Simulation summary

formula  symmetry  method  length of lattice vector a [angstrom]  cell parameter along the c axis [angstrom]  D_calc [g/cm³]  nearest-neighbor distance averaged over all atoms [angstrom]
In2AlNAs2  P3m1  r2SCAN  3.945  9.798  5.288  2.326